Simulation summary

formula, symmetry, theory, bulk modulus [GPa]
trigonal SnScBiO6, P321, r2SCAN+rVV10, 175
monoclinic Ge5TeSe4, C2/m, r2SCAN, 52